## Tl2HgF4 (space group Cmmm)
r2SCAN with spin–orbit coupling results
spin-orbit-induced spin splitting in the valence band: 0.00 meV
VB spin-splitting coefficient α: 0.00 eV Å
spin splitting of the conduction band: 0.00 meV
coefficient α of the linear-in-k spin splitting in the conduction band: 0.00 eV Å

## Cl7Mg2Rb3 (space group I4/mmm, tetragonal)
r2SCAN with spin–orbit coupling results
spin-orbit-induced spin splitting in the valence band: 0.00 meV
VB spin-splitting coefficient α: 0.00 eV Å
spin splitting of the conduction band: 0.00 meV
coefficient α of the linear-in-k spin splitting in the conduction band: 0.00 eV Å

## CeCs2Li2Se4 (space group C2/m, monoclinic)
r2SCAN with spin–orbit coupling results
spin-orbit-induced spin splitting in the valence band: 0.00 meV
VB spin-splitting coefficient α: 0.00 eV Å
spin splitting of the conduction band: 0.00 meV
coefficient α of the linear-in-k spin splitting in the conduction band: 0.00 eV Å

## RbMg3CdSb3 (space group Pmm2)
r2SCAN with spin–orbit coupling results
spin-orbit-induced spin splitting in the valence band: 15 meV
spin splitting of the conduction band: 0.00 meV
coefficient α of the linear-in-k spin splitting in the conduction band: 0.29 eV Å

## cadmium monoxide (CdO) (space group R3m, rhombohedral)
r2SCAN with spin–orbit coupling results
spin-orbit-induced spin splitting in the valence band: 0.00 meV
VB spin-splitting coefficient α: 0.38 eV Å
spin splitting of the conduction band: 0.00 meV
coefficient α of the linear-in-k spin splitting in the conduction band: 0.23 eV Å

## CuPSe4Tl2 (space group I-4, tetragonal)
r2SCAN with spin–orbit coupling results
spin-orbit-induced spin splitting in the valence band: 0.00 meV
spin splitting of the conduction band: 88 meV

## O4RbScSi (space group P21/m, monoclinic)
r2SCAN with spin–orbit coupling results
spin-orbit-induced spin splitting in the valence band: 0.00 meV
VB spin-splitting coefficient α: 0.00 eV Å
spin splitting of the conduction band: 0.00 meV
coefficient α of the linear-in-k spin splitting in the conduction band: 0.00 eV Å

## Sr3CaPa2P6 (space group C2/m)
r2SCAN with spin–orbit coupling results
spin-orbit-induced spin splitting in the valence band: 0.00 meV
VB spin-splitting coefficient α: 0.00 eV Å
spin splitting of the conduction band: 0.00 meV
coefficient α of the linear-in-k spin splitting in the conduction band: 0.00 eV Å

## GeLa2S5 (space group P21/c, monoclinic)
r2SCAN with spin–orbit coupling results
spin-orbit-induced spin splitting in the valence band: 0.00 meV
VB spin-splitting coefficient α: 0.00 eV Å
spin splitting of the conduction band: 0.00 meV
coefficient α of the linear-in-k spin splitting in the conduction band: 0.00 eV Å

## dolomite-type B2MgO6Sn
r2SCAN with spin–orbit coupling results
spin-orbit-induced spin splitting in the valence band: 0.00 meV
VB spin-splitting coefficient α: 0.00 eV Å
spin splitting of the conduction band: 0.00 meV
coefficient α of the linear-in-k spin splitting in the conduction band: 0.00 eV Å

## C16H17BrO4 (space group P21, monoclinic)
r2SCAN with spin–orbit coupling results
spin-orbit-induced spin splitting in the valence band: 3 meV
spin splitting of the conduction band: 0.00 meV

## C12H18N8O6 (space group P-1, triclinic)
r2SCAN with spin–orbit coupling results
spin-orbit-induced spin splitting in the valence band: 0.00 meV
VB spin-splitting coefficient α: 0.00 eV Å
spin splitting of the conduction band: 0.00 meV
coefficient α of the linear-in-k spin splitting in the conduction band: 0.00 eV Å

## Br6CaLaRb (space group P-31c, trigonal)
r2SCAN with spin–orbit coupling results
spin-orbit-induced spin splitting in the valence band: 0.00 meV
VB spin-splitting coefficient α: 0.00 eV Å
spin splitting of the conduction band: 0.00 meV
coefficient α of the linear-in-k spin splitting in the conduction band: 0.00 eV Å

## C16H2Br2F10N4 (space group P-1, triclinic)
r2SCAN with spin–orbit coupling results
spin-orbit-induced spin splitting in the valence band: 0.00 meV
VB spin-splitting coefficient α: 0.00 eV Å
spin splitting of the conduction band: 0.00 meV
coefficient α of the linear-in-k spin splitting in the conduction band: 0.00 eV Å

## 3R-silver indium oxide
r2SCAN with spin–orbit coupling results
spin-orbit-induced spin splitting in the valence band: 0.00 meV
VB spin-splitting coefficient α: 0.00 eV Å
spin splitting of the conduction band: 0.00 meV
coefficient α of the linear-in-k spin splitting in the conduction band: 0.00 eV Å

## C15H18O3 (space group C2)
r2SCAN with spin–orbit coupling results
spin-orbit-induced spin splitting in the valence band: 0.00 meV
spin splitting of the conduction band: 0.00 meV

## CaPRbS4 (space group P21/m, monoclinic)
r2SCAN with spin–orbit coupling results
spin-orbit-induced spin splitting in the valence band: 0.00 meV
VB spin-splitting coefficient α: 0.00 eV Å
spin splitting of the conduction band: 0.00 meV
coefficient α of the linear-in-k spin splitting in the conduction band: 0.00 eV Å

## tricalcium diphosphide (Ca3P2) (space group P-3m1, trigonal)
r2SCAN with spin–orbit coupling results
spin-orbit-induced spin splitting in the valence band: 0.00 meV
VB spin-splitting coefficient α: 0.00 eV Å
spin splitting of the conduction band: 0.00 meV
coefficient α of the linear-in-k spin splitting in the conduction band: 0.00 eV Å

## Br2CdI (space group P-1, triclinic)
r2SCAN with spin–orbit coupling results
spin-orbit-induced spin splitting in the valence band: 0.00 meV
VB spin-splitting coefficient α: 0.00 eV Å
spin splitting of the conduction band: 0.00 meV
coefficient α of the linear-in-k spin splitting in the conduction band: 0.00 eV Å

## Bi2O6ScTl (space group R3, rhombohedral)
r2SCAN with spin–orbit coupling results
spin-orbit-induced spin splitting in the valence band: 0.00 meV
spin splitting of the conduction band: 82 meV
coefficient α of the linear-in-k spin splitting in the conduction band: 0.50 eV Å

## O6RbTaTe (space group P-31c, trigonal)
r2SCAN with spin–orbit coupling results
spin-orbit-induced spin splitting in the valence band: 0.00 meV
VB spin-splitting coefficient α: 0.00 eV Å
spin splitting of the conduction band: 0.00 meV
coefficient α of the linear-in-k spin splitting in the conduction band: 0.00 eV Å

## C4CoCsO4 (space group I-4, tetragonal)
r2SCAN with spin–orbit coupling results
spin-orbit-induced spin splitting in the valence band: 17 meV
spin splitting of the conduction band: 0.00 meV

## GeKO4Rh (space group Imma, orthorhombic)
r2SCAN with spin–orbit coupling results
spin-orbit-induced spin splitting in the valence band: 0.00 meV
VB spin-splitting coefficient α: 0.00 eV Å
spin splitting of the conduction band: 0.00 meV
coefficient α of the linear-in-k spin splitting in the conduction band: 0.00 eV Å

## AgAlGeSe4 (space group I-4, tetragonal)
r2SCAN with spin–orbit coupling results
spin-orbit-induced spin splitting in the valence band: 24 meV
spin splitting of the conduction band: 2 meV
coefficient α of the linear-in-k spin splitting in the conduction band: 0.08 eV Å

## C8H26O4Pt2 (space group P-1)
r2SCAN with spin–orbit coupling results
spin-orbit-induced spin splitting in the valence band: 0.00 meV
VB spin-splitting coefficient α: 0.00 eV Å
spin splitting of the conduction band: 0.00 meV
coefficient α of the linear-in-k spin splitting in the conduction band: 0.00 eV Å

## F5GaRb2 (space group P4/mmm, tetragonal)
r2SCAN with spin–orbit coupling results
spin-orbit-induced spin splitting in the valence band: 0.00 meV
VB spin-splitting coefficient α: 0.00 eV Å
spin splitting of the conduction band: 0.00 meV
coefficient α of the linear-in-k spin splitting in the conduction band: 0.00 eV Å

## Be4Li2O6Sr (space group P4/ncc, tetragonal)
r2SCAN with spin–orbit coupling results
spin-orbit-induced spin splitting in the valence band: 0.00 meV
VB spin-splitting coefficient α: 0.00 eV Å
spin splitting of the conduction band: 0.00 meV
coefficient α of the linear-in-k spin splitting in the conduction band: 0.00 eV Å

## trifluorophosphine sulfide (PSF3) (space group P21/c, monoclinic)
r2SCAN with spin–orbit coupling results
spin-orbit-induced spin splitting in the valence band: 0.00 meV
VB spin-splitting coefficient α: 0.00 eV Å
spin splitting of the conduction band: 0.00 meV
coefficient α of the linear-in-k spin splitting in the conduction band: 0.00 eV Å

## CaCl5GeK (space group C2/c, monoclinic)
r2SCAN with spin–orbit coupling results
spin-orbit-induced spin splitting in the valence band: 0.00 meV
VB spin-splitting coefficient α: 0.00 eV Å
spin splitting of the conduction band: 0.00 meV
coefficient α of the linear-in-k spin splitting in the conduction band: 0.00 eV Å

## GeMgO8P2 (space group C2/m, monoclinic)
r2SCAN with spin–orbit coupling results
spin-orbit-induced spin splitting in the valence band: 0.00 meV
VB spin-splitting coefficient α: 0.00 eV Å
spin splitting of the conduction band: 0.00 meV
coefficient α of the linear-in-k spin splitting in the conduction band: 0.00 eV Å

## Ba2CaBi2 (space group P-3m1)
r2SCAN with spin–orbit coupling results
spin-orbit-induced spin splitting in the valence band: 0.00 meV
VB spin-splitting coefficient α: 0.00 eV Å
spin splitting of the conduction band: 0.00 meV
coefficient α of the linear-in-k spin splitting in the conduction band: 0.00 eV Å

## Br2ClIr (space group C2/m, monoclinic)
r2SCAN with spin–orbit coupling results
spin-orbit-induced spin splitting in the valence band: 0.00 meV
VB spin-splitting coefficient α: 0.00 eV Å
spin splitting of the conduction band: 0.00 meV
coefficient α of the linear-in-k spin splitting in the conduction band: 0.00 eV Å